Computed values

clean TiN(100), reaction [C5H7O2]* + Ru(chd)(CO)3 → [C5H7O2]Ru(chd)(CO)2* + CO (Ru(chd)(CO)3 = tricarbonyl(1,3-cyclohexadiene)ruthenium) at a full inhibitor layer of acetylacetone (enol) (bound by Hacac → C5H7O2* + ½ H2; 3.4 per nm²), A = 1.78 nm², P = 10 Pa / transition-state theory on optB88-vdW//r2SCAN+rVV10 (remark: not checked against measurements; a structure isn't fully relaxed; from a constrained structure, not a true saddle; its electronic state is in doubt; the final products' energy is unknown; with estimated vibrations) / log10 of the net rate per site in s⁻¹, ignoring competing reactions (150 °C): -62.3 / log10 of the net rate per site in s⁻¹, ignoring competing reactions (250 °C): -51.0 / log10 of the net rate per site in s⁻¹, ignoring competing reactions (350 °C): -43.2
4H-carborundum, complex formed by interstitial H and interstitial H, net spin moment: 1 μB for charge -1, 0 μB for charge -2 / HISS (remark: one charge is never the lowest (negative U); the pair isn't bound at some charges; such values missed their lab check) / emission width at 0 K (electron capture at charge -1): 0.61 eV / emission width at 0 K (hole capture at charge -2): 0.49 eV
AlMeCl2 adsorbed on bare Ge(100), with buckled dimers (p(2×2)), molecular adsorbate, areal density 0.78 nm⁻² / rev-vdW-DF2//r2SCAN+rVV10 (remark: the same calculation in r2SCAN+rVV10 missed its lab check; counts from the monomer, though the vapour can be largely dimers) / adsorption energy (negative if bound): -1.42 eV
bare Si(100), with buckled dimers (p(2×2)), Si atom (bonded to H and 3 C) of intact adsorbed SiHMe3, coverage 0.85 per nm² / r2SCAN on r2SCAN+rVV10 geometries / Bader charge of Si (ground state): 2.73 e
amorphous SiO2 film surface with an areal OH density of 4.1/nm², reaction [C4H7O2]* + MoO2Cl2 → Cl* + [C4H7O2]MoO2Cl at a full inhibitor layer of butanoic acid (bound by nPrCOOH + OH* → C4H7O2* + H2O; 3.4 per nm²), A = 1.45 nm², P = 10 Pa / transition-state theory on rev-vdW-DF2//r2SCAN+rVV10 (remark: not checked against measurements; one patch of a glass that a learned potential made; the slab has a lower form; with estimated vibrations) / log10 of the rate constant of the reaction from the adsorbed state in s⁻¹ (400 °C): -0.8
hydroxylated (-111) surface of monoclinic HfO2 with 2.3 terminal and 2.3 bridging OH groups per nm², surface O atom (bonded to 3 Hf; 1.7 Å below the surface's top heavy atom; one of 3 alike) / PBEsol ΔSCF on r2SCAN+rVV10 geometries (remark: its lab check passed, but had no case like this) / core-level O 1s binding energy (from the vacuum level, calibrated to one measured line): 535.24 eV / core-level O 1s binding-energy shift (relative to the substrate's own line): -0.11 eV
cyclo[C(C(CH2)2)CCHC(CH3)CHCH](ads) → cyclo[C(C(CH)(CH2))CCHC(CH3)CHCH](ads) + H(ads) on Ru(10-15) / optB88-vdW//rev-vdW-DF2 (remark: the same calculation in rev-vdW-DF2 missed its lab check) / activation barrier from the adsorbed reactant: 0.47 eV
CO(ads) on Al3Ta(110) with Al termination / rev-vdW-DF2 (remark: this method missed its lab check on binding energies) / harmonic free energy of adsorption at 10 Pa (200 °C): 0.20 eV / harmonic free energy of adsorption at 10 Pa (300 °C): 0.43 eV / harmonic free energy of adsorption at 10 Pa (400 °C): 0.66 eV
diamond (carbon), interstitial Co, net charge -1 per defect, number density 1 x 10^20/cm^3, scattering by free charge carriers excluded / HSE06 (partly with r2SCAN force constants) + T-matrix and Boltzmann transport (remark: the same calculation in r2SCAN missed its lab check on dopants that give free carriers; from a small supercell, whose images affect the defect strongly) / reduction of the lattice thermal conductivity at 300 K: 83 % / added thermal resistivity at 300 K: 1.9 m K/kW
freestanding (001)-oriented HfO2 thin film 6 cation layers thick, cut from the ferroelectric orthorhombic Pca2_1 phase, polar axis c, 1×2 cell, with 2 × (OH⁻ added on the positive face and H⁺ added on the negative face), doped with 1 La for Hf and 1 F for O per 52 Å² cell, dopants in the middle layers / LDA on r2SCAN+rVV10 geometries (remark: not checked against measurements; sensitive to the arrangement of H; its sign can depend on which middle layer the dopants took) / change on doping in the vacuum-level step (polarization's positive face minus polarization's negative face): -1.11 eV
otherwise clean 1 ML Ge/Si(001)-(2×1), reaction SiHCl2* → SiCl2* + H* (decomposition of an adsorbed fragment; the group's H moves to a surface Ge atom that is two bonds from its site, and its Si atom bonds to a surface Ge atom that is three or more bonds from its site) at the two atoms of one dimer (Ge-SiHCl2 and Ge-H), 2.36 nm² surface cell / rev-vdW-DF2//r2SCAN+rVV10 (remark: not checked against measurements; a bare dimer is flat rather than buckled in some state) / reaction energy: 1.48 eV / reaction energy (to the product, at the best site found): -0.23 eV
amorphous mixed oxide of indium, gallium and zinc in the atomic proportions 10:1:1, O atom (bonded to 3 In; 3.10 Å from the defect) at interstitial H (charge +1; as a hydroxyl; nearest metals In at 2.5 Å, In at 2.6 Å, Zn at 2.8 Å, In at 3.1 Å and Ga at 3.3 Å) / LAK on r2SCAN geometries (remark: such values missed their lab check; a learned potential made the glass) / quadrupole coupling C_Q of ¹⁷O: 2.09 MHz
bare W(110), reaction Si(nBu)(OH)3 → Si(nBu)(OH)2* + OH* (Si(nBu)(OH)3 = butyltrihydroxysilane), 1.13 nm² cell, gas at 10 Pa / transition-state theory on rev-vdW-DF2//r2SCAN+rVV10 (remark: this method missed its lab check on sticking probabilities; the adsorbed molecule has a nearly broken bond) / Arrhenius activation energy of the reaction from the adsorbed state (250 °C): 0.16 eV / log10 of the rate constant of the reaction from the adsorbed state in s⁻¹ (250 °C): 11.9 / log10 of the forward rate per site in s⁻¹, ignoring the reverse reaction (250 °C): 4.3
the gas-phase dissociation Sc(SH)3⁻ → Sc(SH)2 + SH⁻ / ωB97M-V//ωB97X-D3(BJ) (remark: not checked against measurements) / dissociation energy at 0 K: 3.19 eV
MgO (rock salt), (001) epilayer, biaxial strain +1%, SG I4/mmm, pseudocubic a ≤ b, single domain, T = 0 K, const. strain / r2SCAN+rVV10 with PBEsol's Born charges and ε∞ (remark: not checked against measurements; r2SCAN+rVV10 misses the rise in permittivity seen in real (Be,Mg)O films) / mean static permittivity: 9.93 / static permittivity normal to the film: 8.68 / static permittivity along a: 10.5 / static permittivity along b: 10.5 / static permittivity along c: 8.68
a free-standing (101) film of 5 cation layers cut from tetragonal (P42/nmc) Hf0.5Zr0.5O2, indexed on a 3.6 × 3.6 × 5.2 Å cell, Hf and Zr in alternate planes, with 4 × (O added as a peroxide) on each face per 45 Å² cell / r2SCAN+rVV10 (remark: not checked against measurements; it may have no barrier to the lower form; only metastable) / spacing between cation layers 1 and 2 (counted from the face with the higher vacuum level): 3.104 Å / spacing between cation layers 2 and 3 (counted from the face with the higher vacuum level): 2.991 Å / spacing between cation layers 3 and 4 (counted from the face with the higher vacuum level): 2.985 Å / spacing between cation layers 4 and 5 (counted from the face with the higher vacuum level): 3.043 Å
titanium (P6_3/mmc, no. 194), interstitial Si (Si_{i}) diffusion / r2SCAN / magnetic moment of Si (at the transition state): 0.0 μB / relaxation volume (at the transition state): 15.4 Å³ / shortest Si-Ti distance (at the transition state): 2.41 Å
cobalt monosilicide (P2_13, no. 198), bound F–vacancy pair, with the vacancy on the Co site,, F adjacent to 1 Si, relative to the defect-free crystal and gas-phase F2, pure Co as reservoir for the removed Co / RPBE on rescaled r2SCAN geometries (remark: not checked against measurements) / solution energy (without zero-point energy): 1.56 eV / solution energy (with zero-point energy from r2SCAN): 1.59 eV
amorphous mixed oxide of indium, gallium and zinc in the atomic proportions 2:1:1, O atom (bonded to 2 In and 1 Ga at 1.89 to 2.11 Å), sample 6, generated by quenching, no defect introduced / LAK on r2SCAN geometries (remark: such values missed their lab check; a learned potential made the glass) / quadrupole coupling C_Q of ¹⁷O: 3.53 MHz
gas-phase reaction TaEt5 + NH3 → TaEt4(NH2) + C2H6 / r2SCAN-D4//PBE0-D3(BJ) (remark: not checked against measurements) / reaction enthalpy at 298 K: -116.3 kJ/mol
H2 adsorbed on Co(0001) / r2SCAN+rVV10//rev-vdW-DF2 (remark: the same calculation in rev-vdW-DF2 missed its lab check) / adsorption energy (negative if bound): -0.34 eV
the gas-phase ion-pair formation e⁻ + IrH2F → IrH2⁺ + F⁻ + e⁻ / CCSD(T)//ωB97X-D3(BJ) (remark: not checked against measurements) / thermochemical threshold energy at 0 K: 9.44 eV
EtSH adsorbed on GaN(0001), with NH2 on three in four of the top Ga atoms and NH3 on the rest, molecular adsorbate, areal density 0.95 nm⁻² / r2SCAN+rVV10 (remark: the slab has an unscreened polarization field) / net Bader charge on the adsorbate: -0.02 e / vacuum level shift on adsorption: 0.18 eV
aqueous-phase Si–Ge bond scission by HF2⁻ in the Si(OSiH3)(GeH3)2-GeH3 model cluster for SiGe under native oxide, 3 added explicit waters, c(etchant) = 1 mol/L, along the associative path / ωB97M-V/C-PCM//B3LYP-D4 (remark: this method missed its lab check; rough, as its top isn't a saddle; ωB97M-V's barriers for Ge and SiGe are far above those from measured etch rates) / Gibbs energy barrier at 25 °C (largest rise from the reactants or any minimum reached first): 63.2 kJ/mol / log10 of the Eyring rate per bond in s⁻¹ (25 °C, 1 mol/L of etchant): 1.7